r2SCAN meta-GGA run on double perovskite Ca2FeReO6(0 1 0) slab, half a plane of O termination above half a plane of O, Ca, O, FeRe, O, Ca, 2 O, 2 O and Ca finished: local magnetic moment of the topmost Fe atoms = 3.36 μB, local magnetic moment of the topmost Re atoms = 0.29 μB
r2SCAN on a learned potential's paths run on Ag2CdGeS4 (space group #31), Ag hopping between interstitial positions, ion charge: 1, path: the easiest that leads in all three directions finished: energy barrier for 3D migration = 0.34 eV